{"formula": "orthorhombic-I hafnium oxide", "sg": "#61", "case": "+1% uniaxial strain along [100]", "xc": "r2SCAN meta-GGA", "longest distance from Hf to its first shell of neighbours [Å]": 2.203, "mean transverse strain [%]": -0.230}